At the DFT (r2SCAN) level, VMnIn2 (P4/mbm) shows a ΔE<sub>f</sub> of -0.02 eV/atom.

According to DFT (r2SCAN), Mg<sub>4</sub>Mn<sub>3</sub>Ga<sub>3</sub> (Pmma) has a ΔE<sub>f</sub> of -0.18 eV/atom.

According to DFT-PBEsol, AcFeNi2 (R-3m) has a ΔE<sub>f</sub> of -0.12 eV/atom.

According to r2SCAN+rVV10, ZrCO4 (I-42m) has a ΔE<sub>f</sub> of -2.49 eV/atom.

At the DFT (r2SCAN) level, WFe (Pm-3m) shows a ΔE<sub>f</sub> of 0.24 eV/atom.

According to DFT (r2SCAN), Pd<sub>2</sub>MnIn (Pmma) has a ΔE<sub>f</sub> of -0.49 eV/atom.

At the r2SCAN+rVV10 level, Zn<sub>2</sub>PdIrS<sub>5</sub> (P1) shows a ΔE<sub>f</sub> of -0.59 eV/atom.

According to DFT (r2SCAN), Au2Ga3Al (C2221) has a ΔE<sub>f</sub> of -0.24 eV/atom.

At the DFT (r2SCAN) level, CuNiF<sub>8</sub> (Imm2) shows a ΔE<sub>f</sub> of -1.37 eV/atom.

According to DFT (r2SCAN), FeCoPd<sub>14</sub>Be<sub>16</sub> (Fm-3m) has a ΔE<sub>f</sub> of -0.52 eV/atom.

At the r2SCAN+rVV10 level, Hg<sub>3</sub>Bi<sub>2</sub>P<sub>4</sub> (Pm) shows a ΔE<sub>f</sub> of 0.02 eV/atom.

At the DFT (r2SCAN) level, ZrTaN<sub>3</sub> (Cmcm) shows a ΔE<sub>f</sub> of -1.52 eV/atom.

At the r2SCAN+U level, Ba2ZnCoO4 (Pmma) shows a ΔE<sub>f</sub> of -2.21 eV/atom.

At the r2SCAN+rVV10 level, α-MnTe (P6<sub>3</sub>/mmc) shows a ΔE<sub>f</sub> of -0.56 eV/atom. Measurements on it find a formation enthalpy of -108.7 kJ/mol (298 K).

According to DFT (r2SCAN), U3Si (P42/mmc) has a ΔE<sub>f</sub> of 0.01 eV/atom. Experimentally, U3Si (I4/mcm) has a formation enthalpy of -22 kcal/mol, or -0.239 eV/atom (298 K).

According to DFT (r2SCAN), Nb<sub>2</sub>V<sub>4</sub>O<sub>9</sub> (P3<sub>1</sub>) has a ΔE<sub>f</sub> of -2.59 eV/atom.